Computed values

molecular O2 interstitial defect in a-InGaZnO4 cooled at a rate of 270 K ps⁻¹
functional: HSE06 (relaxed in HSE06)
remark: a learned potential made the glass; not checked against measurements; it may sooner change its charge at most sites; a lower hop is often missed; one hop doesn't show how mobile it is
standard deviation across sites adjoining voids of the lowest barrier height ΔE‡ for one-step relocation of O2 (net charge 0): 1.49 eV

4H-silicon carbide (P6_3mc), vanadium at the silicon position neighboring a carbon-on-silicon antisite, 4H polytype, charge -1, spin 1, on the quasi-cubic site of Si and the quasi-cubic site of Si, about C1 symmetry, nucleus: Si with 4 C at 1.88 to 1.92 Å, 3.03 Å from the atom with the most spin
functional: r2SCAN on HSE06 geometries
Voronoi atomic spin population ρ: 0.013 electrons

(-111) facet of monoclinic HfO2, bare before replacement of O by 2 Cl at 3.1 nm⁻², recoil ejection of HfCl from the surface, kick along the outward normal to the group HfCl as a whole with ligands that it shared with its neighbours, which has 4 Hf-O, 1 Hf-Cl and 1 Cl-Hf bonds to the surface and whose Hf lies 2.33 Å below the highest atom, 1.31 nm² cell at 0 K
functional: PBEsol on r2SCAN geometries
remark: not checked against measurements
unrelaxed binding energy of HfCl (cost of removal as a neutral unit, all atoms fixed): 19.75 eV

dangling bond on an As atom bonded to one Al, one Ga and one In, near the interface of Al2O3 with As-terminated In0.5Ga0.5As(001), 1.0 Å into the In0.5Ga0.5As from interface 2, the lower As-terminated (001) face of In0.5Ga0.5As against Al2O3, total charge 0, reaction: As-H → bare As + H on a nearby anion
functional: RPBE + transition-state theory with a kT/h prefactor
remark: one path at one site in one model; may include a change elsewhere in the stack; more than one step, with one saddle converged; not checked against measurements
log10 of the forward rate constant (s⁻¹) from the ZPE-corrected barrier at 125 °C: 0.9
log10 of the forward rate constant (s⁻¹) from the ZPE-corrected barrier at 400 °C: 6.0
log10 of the backward rate constant in s⁻¹, including ZPE correction, at 125 °C: 8.2
log10 of the backward rate constant in s⁻¹, including ZPE correction, at 400 °C: 10.3

cubic Al8SbAs7 (F-43m), cadmium at the aluminum position (Cd_Al), an ordered alloy, on the 16e site with 3 As + 1 Sb neighbours at a mean 2.49 Å
functional: HSE06
shortest Cd–As bond length, q = 0: 2.57 Å
Cd off-site displacement, q = 0: 0.14 Å
shortest Cd–As bond length, q = -1: 2.59 Å
Cd off-site displacement, q = -1: 0.08 Å

Sb replacing Si near the interface of a SiO2 overlayer on Si3N4, 1.3 Å into the amorphous SiO2 from interface 2, at a site bonded to 1 N + 3 O
functional: HSE06
remark: one site in one model; this method missed its lab check
isotropic 121Sb hyperfine parameter at the most spin-polarized atom in charge state 0: 9011.0 MHz

RuCl2(CO)3* on CsCl-structured RuSi(110), Ru/Si-terminated, precovered with 14.4 Si nm⁻², 0.97 nm² cell
functional: rev-vdW-DF2
remark: the surface itself rearranges
shortest adsorbate-to-substrate Ru–Si bond distance: 2.49 Å
shortest adsorbate-to-substrate Cl–Si bond distance: 2.55 Å
d_max(Ru-C) within the adsorbate: 1.99 Å
d_max(C-O) within the adsorbate: 1.15 Å
d_max(Ru-Cl) within the adsorbate: 2.47 Å

the product complex of the gas-phase ligand exchange SiH(OCH3)3 + AlH3 → SiH2(OCH3)2 + AlH2(CH3O), singlet
functional: ωB97X-D3(BJ)
entropy minus the summed entropies of the isolated reactants, all at 1 bar and 298 K: -167.5 J/(mol K)
length of the additional O-Al bond between the two reactants: 1.86 Å
Mayer bond order of the additional O–Al bond between the two reactants: 0.59
q_Hirshfeld (first reactant fragment): 0.03 e

cubic gallium arsenide, oxygen at the arsenic position neighboring copper at the gallium position (O_As–Cu_Ga), charge -1, atom: Cu with 3 As at 2.30 Å, part of the defect
functional: HSE06 ΔSCF on r2SCAN geometries
remark: such values missed their lab check, which had only other elements; one k-point can split like atoms by about 0.3 eV
Cu 2p core-level binding energy shift relative to substitutional Cu on the Ga site in charge state -2: 0.45 eV

clean NiAl(110), ordered monolayer of the sulfonic acid C12H26O3S (R-SO3H → RSO3* + ½ H2, R = dodecyl), 4.33 molecules per nm², 1 per cell
functional: rev-vdW-DF2
remark: not checked against measurements
energy change per molecule on reaction of the gas with the uncoated surface (negative if energy is released): -2.76 eV
grafting energy per unit area from the vapour onto the ungrafted surface (negative = favourable): -12.0 eV/nm²
work function Φ of the uncoated substrate: 4.95 eV

fluorinated monoclinic ZrO2(001), with 7.5 bridging F per nm², etch step *ZrF2 + *O + HF(g) + H2O(g) → *ZrF2-F + *O-H + H2O(g) (HF splitting its H-F bond over ZrF2 and O, with H2O as the proton's relay), 1.07 nm² cell
functional: r2SCAN+rVV10
slab HOMO energy vs. vacuum before the reaction step: -8.13 eV
slab LUMO energy vs. vacuum before the reaction step: -3.71 eV
position of the slab's highest occupied electronic level after the step and loss of any gaseous product (vacuum level set to zero): -8.20 eV
slab LUMO energy vs. vacuum after reaction, with any gas-phase product removed: -3.79 eV

Ge(001)-(2×1):H, reaction Ga(CH3)3(g) + H* → Ga(CH3)2* + CH4(g) (exchange with a surface group; the two bonds swap partners) at a surface Ge atom, 2.56 nm² cell
functional: transition-state theory on rev-vdW-DF2//r2SCAN+rVV10
remark: not checked against measurements
log rate (base 10, s⁻¹ per free site) with the gas at 1 Torr as the initial state, at 300 °C: -3.2
log rate (base 10, s⁻¹ per free site) with the gas at 1 Torr as the initial state, at 400 °C: -2.6
log rate (base 10, s⁻¹ per free site) with the gas at 1 Torr as the initial state, at 500 °C: -2.1
log10 of the rate coefficient in s⁻¹ for crossing the barrier out of the adsorbed state at 300 °C: 4.9
log10 of the rate coefficient in s⁻¹ for crossing the barrier out of the adsorbed state at 400 °C: 5.9
log10 of the rate coefficient in s⁻¹ for crossing the barrier out of the adsorbed state at 500 °C: 6.7

CH3C(C)CH2–H bond-breaking step CH3C(C)CH3* → CH3C(C)CH2* + H* on Al-terminated D023-ZrAl3(110)
functional: harmonic transition-state theory on rev-vdW-DF2
remark: this method missed its lab check on barriers
log10(k_f/s⁻¹) at 200 °C: 0.6
log10(k_f/s⁻¹) at 300 °C: 2.7
log10(k_f/s⁻¹) at 400 °C: 4.2
lg(k_rev/s⁻¹) at 300 °C, site-normalised, unit coverages: 3.8

α-Al2O3(0001) (hydroxylated, bridging OH: 15.3 nm⁻²), band of the rock of CH3 bonded to N (mixed with the antisymmetric deformation of CH3 bonded to N; the highest in wavenumber of 3 such; one mode per cell) at the reacting site before the step O-H* + O-SiMe2(NMe2)* → (O)2SiMe2* + HNMe2 (earlier: SiMe2(NMe2)2 binds at O-H and loses NMe2 as HNMe2), 1.4 nm² cell
functional: r2SCAN+rVV10
remark: not checked against measurements
IR intensity per cell with the field normal to the surface: 4.5 km/mol

N vacancy near the interface of a SiO2 layer on the polar faces of GaN, 1.3 Å into the GaN from interface 1, the Ga face, (0001), of GaN against SiO2, at a site bonded to 4 Ga
functional: r2SCAN
remark: one site in one model; a metastable level in HSE06; the defect moves or rebonds away from this site; includes a wider rearrangement of the stack; a lower state of another sort isn't counted; not converged with the cell's size; the same calculation in HSE06 missed its lab check
ε(+3/+2) − E_VBM, GaN: 1.46 eV

amorphous In2O3 (a-In2O3), O atom (bonded to 4 In; 2.75 Å from the defect) at interstitial H (charge -1; as H on metal; nearest metals In at 1.9 Å, In at 2.1 Å, In at 2.9 Å, In at 3.3 Å and In at 3.4 Å)
functional: HSE06 on r2SCAN geometries
remark: such values missed their lab check; a learned potential made the glass; usually not the lowest form at this charge
C_Q (e²qQ/h) of ¹⁷O: 2.04 MHz